crystal  space group  case  method  remark  result
SnC8Si  P1  P1 atomic arrangement with 80% mixed pairs  PET-OMat-S (machine-learned potential)  -  heat of formation 0.76 eV/atom
In2SeS  P-6m2  -  r2SCAN+D4  -  lowest optical-branch frequency at the BZ center (negative for an imaginary mode) 17.72 cm-1
HgTiNSb  P3m1  4 GPa  DFT-PBE  -  length of lattice vector a 4.045 Å; c-axis length 6.215 Å; mass density 7.244 g cm⁻³; average nearest-neighbor distance ⟨dNN⟩ 2.152 Å; shortest Sb–neighbor distance in the first coordination shell 2.691 Å; longest Sb–neighbour distance in the first coordination sphere 3.420 Å
W2O3S3  Cmm2  -0.5% uniaxial strain along [010]  PBE+D3(BJ)  -  longest W–neighbour distance in the first coordination sphere 2.350 Å; average strain perpendicular to the loading direction 0.656 %
LiNiGa2  Fm-3m  -  DFT-PBEsol  -  atomic volume 12.4 Å³/atom
Hg3STe2  P-3m1  -  DFT-PBEsol  -  theoretical VBM–CBM gap 0.00 eV
AlGaSnO5  P2/m  -  SevenNet-l3i5 (machine-learned potential)  without LO-TO splitting  ω_max(Γ) 756 cm-1
PdHg  P213  -  revTPSS  -  DOS near EF (about ±0.2 eV) 0.432 states/eV per atom